[r2SCAN+rVV10//rev-vdW-DF2] elementary step SiI3CH3* + * → CH3* + SiI3* on Mo(110) (remark: the same calculation in rev-vdW-DF2 missed its lab check; it probably has a faster way to split; only an estimate, as no saddle converged; a reactant or product has no intact minimum): transition-state energy relative to the gas-phase reactant = -1.22 eV
[RPBE//rev-vdW-DF2] surface reaction RuO3_ads → RuO2_ads + O_ads on Ru(0001) with 5.9 × 10¹⁴ cm⁻² of preadsorbed N, 1.02 nm² surface supercell (remark: any barrier to entering the layer is left out): transition-state energy relative to the gas-phase reactant = -1.94 eV